compound; system; theory; remark; result
Ba-doped polar orthorhombic Hf0.75Zr0.25O2 (Pca2₁) with Ba on 3.12% of cation sites and charge-compensating vacancies on 1.56% of O sites; cell and ions relaxed to zero stress, single Hf23Zr8BaO63 SQS cell; GGA-PBEsol; not checked against measurements; ⟨ε_∞⟩ 5.21
clean Si(001)-(2×1) surface; gain peak (mostly the scissor of BH2 bonded to Ge) in the infrared difference spectrum (after less before, reacting groups only, field normal to the surface, 20 cm-1 line width) of the step BH3(g) → BH2* + H* (at neighbouring atoms of two dimers in one row (bare Si and bare Ge)), 2.4 nm² supercell; r²SCAN+rVV10; the product may have lower forms; ν̃_harm 1112 cm⁻¹
porous organosilicate glass (SiCOH) with two methyl groups to three Si (modelled as Si27C18O45H54); reaction Si-O + H2 → Si-H + H-O of one molecule with one Si-O bond, at one 1.63 Å bond picked as typical, with the attacked Si bonded to 3 O and 1 C, and the leaving O to 2 Si at an angle of 133° to the bond, in the product; r²SCAN+rVV10; the glass is a bond-switching model; "distance of the departing oxygen atom from the attacked silicon atom 2.92 Å; r(Si_attacked–H_mol) for the molecule's attacking atom 1.48 Å; attacking hydrogen–transferred hydrogen separation 3.17 Å; O···H distance (leaving atom to transferred atom) 0.97 Å"
low-density amorphous InGaZnO4 (5.53 g/cm³); "In atom (neighbours O at 2.07, 2.08, 2.16 and 2.17 Å; nearest metal Zn at 3.09 Å; 1.92 Å from the defect) at an O vacancy (charge +1; the missing O was bonded to 2 In and 1 Ga; nearest metals Ga at 1.9 Å, In at 1.9 Å, In at 2.5 Å, Zn at 3.2 Å and In at 3.5 Å)"; HSE06 on r²SCAN geometries; "not checked against measurements; a learned potential made the glass; this method's Ga and In couplings were 30 to 70% too small in two measured radicals; the isotropic part lacks core polarization; this form is never the stable one in HSE06"; "a_iso(¹¹⁵In) 996 MHz; smallest-magnitude eigenvalue of the In-115 hyperfine matrix 937 MHz; middle eigenvalue of the In-115 hyperfine matrix (ordered by magnitude) 941 MHz; ¹¹⁵In A-tensor principal value (largest by absolute value) 1112 MHz"
Si0.5Ge0.5(100)-(2×1), with one Cl on each dimer atom; "etch step (*Si)GeCl3 → *SiCl + GeCl2(g) (GeCl2 leaving; once the site has reacted with 2 Cl2), at a site where one Ge atom starts bonded to Cl at 2.17, Cl at 2.17, Cl at 2.17, Si at 2.52 Å, 1.22 nm² cell"; HSE06-D3(BJ)//r²SCAN+rVV10; "not checked against measurements; includes the strain of a crowded layer; one random arrangement of the alloy"; "ΔE_r to the separated products at the best site found -0.12 eV; ΔE_rxn (to adsorbed products) -0.55 eV"
a single Mo adatom on two layers of pseudomorphic Ir on Ru(0001); -; r²SCAN+rVV10; "this method missed its lab check on metal adatoms; the program warned about an electronic state; the added element's arrangement is assumed"; E_ad, free-atom reference (negative for exothermic adsorption) -5.348 eV
non-crystalline In–Ga–Zn oxide with [In]:[Ga]:[Zn] = 2:3:1; "O atom (bonded to 1 In, 1 Ga and 1 Zn; to 1 In, 2 Ga and 1 Zn without the defect; 3.85 Å from the defect) at interstitial H (charge -1; as a hydroxyl; nearest metals Ga at 2.5 Å, Ga at 2.6 Å, Ga at 2.6 Å, In at 2.9 Å and In at 2.9 Å)"; HSE06 on r²SCAN geometries; "such values missed their lab check; a learned potential made the glass; it may ionize in a larger cell; metals trap two of the electrons, and in HSE06 such forms are almost never as stable as charge +1; the sign means little, as η is near 1"; C_Q(¹⁷O) -5.25 MHz
O vacancy with added F near the interface of SiO2 on Si0.75Ge0.25(001) strained to Si; in the amorphous SiO2, 1.8 Å away from interface 1; HISS; "one site in one model; its depth differs with its charge; not checked against measurements"; "ΔE(passivation) with F2 molecules as the source or sink of atoms, for ε_F at midgap in Si0.75Ge0.25 (negative values exothermic) -4.04 eV; passivation reaction energy (negative if exothermic) from HF, releasing 1/2 H2 (Fermi level at mid-gap of Si0.75Ge0.25) -1.00 eV"